Simulation summary

Q: What does rev-vdW-DF2 give for PhSH adsorbed on bare W(110) (associative (non-dissociative) adsorption at 0.88 nm⁻²) (remark: at best metastable, as a reacted form is lower in r2SCAN+rVV10)?
A: The shortest bond from adsorbate S to surface W is 2.43 Å.

Task: estimate the vdW-DF2 result for H$_{2}$S* on clean W$_{2}$N(001) (tetragonal, β-Mo$_{2}$N prototype) (associative (non-dissociative) adsorption at 0.68 nm⁻²) (remark: the clean slab may have lower forms; the surface is metastable, as it has a lower form; at best metastable, as a reacted form is lower in r2SCAN+rVV10; a bond of the surface opens).
Answer: shortest bond from adsorbate S to surface W 2.65 Å